Computed values

$\mathrm{Ga_{Ta}}$ in rock-salt TaC (Fm$\bar{3}$m) (1 out of 27) was studied in r2SCAN+SOC, where its substitutional energy equals 3.58 eV.

Within r²SCAN, $\mathrm{Mn_{Fe}}$ (6-fold site) in La$_{2}$Fe$_{3}$ (P$\bar{3}$m1) (1 out of 18) is found to have a substitutional energy of 0.36 eV.

$\mathrm{Pb_{Al}}$ (site 7 of 7) in Ti$_{5}$Al$_{11}$ (P4mm) (1 out of 22) was studied in r²SCAN, where its substitutional energy equals 1.71 eV.

Within MACE-MPA-0 (machine-learned potential), $\mathrm{La_{Sr}}$ (site 2 of 2) in BaSr$_{2}$Cu (R3m) (1 out of 14) is found to have a substitutional energy of 0.21 eV.

Within PBEsol+D3(BJ), Bi substituting for Ga in SC16 GaAs (Pa-3) (1 in 16) (remark: doubtful: it includes the strain energy of another functional's geometry) is found to have a substitutional energy of 1.11 eV.

Within optPBE-vdW, $\mathrm{Al_{Ge}}$ (site 2 of 5) in Sn$_{6}$Ge$_{5}$Si (P3m1) (1 out of 15) (remark: doubtful: it includes the strain energy of another functional's geometry) is found to have a substitutional energy of -0.49 eV.

$\mathrm{C_{Si}}$ (site 1 of 7) in ordered Sn$_{0.25}$Ge$_{0.3125}$Si$_{0.4375}$ (Cm) (1 out of 14) was studied in r2SCAN+rVV10, where its substitutional energy equals 2.08 eV.

Within PBEsol, Ge substituting for O (next to 2 Si) in Bi2Si3O9 (P63/m) (1 in 18) is found to have a substitutional energy of 7.55 eV.